formula & symmetry & functional & result \\
\hline
La$_{4}$GaCBi & Cmcm, orthorhombic & DFT-r2SCAN & states at the Fermi level per eV per atom of its element (La 5d) 0.22; states at the Fermi level per eV per atom of its element (La 4f) 0.042; states at the Fermi level per eV per atom of its element (Ga 4s) 0.019; states at the Fermi level per eV per atom of its element (Ga 4p) 0.59; states at the Fermi level per eV per atom of its element (C 2p) 0.059; states at the Fermi level per eV per atom of its element (Bi 6s) 0.006 \\
CaPd6Si4 & P-6m2 & DFT-r2SCAN & states at the Fermi level per eV per atom of its element (Ca 3d) 0.32; states at the Fermi level per eV per atom of its element (Pd 4d) 0.16; states at the Fermi level per eV per atom of its element (Si 3p) 0.33 \\
In$_{2}$RhMg & Cmcm, orthorhombic & DFT-r2SCAN & states at the Fermi level per eV per atom of its element (Rh 4d) 0.39; states at the Fermi level per eV per atom of its element (In 5s) 0.056; states at the Fermi level per eV per atom of its element (In 5p) 0.36 \\
TaPd5Al2 & I4/mmm & DFT-r2SCAN & states at the Fermi level per eV per atom of its element (Ta 5d) 1.33; states at the Fermi level per eV per atom of its element (Pd 4d) 0.21; states at the Fermi level per eV per atom of its element (Al 3p) 0.32 \\